First-principles data

WMoTe4 in P-3m1 (+1.6% biaxial strain in the (0001) plane) was studied in rev-vdW-DF2, where its perpendicular strain ε⊥ along the (0001) normal equals -0.815 %.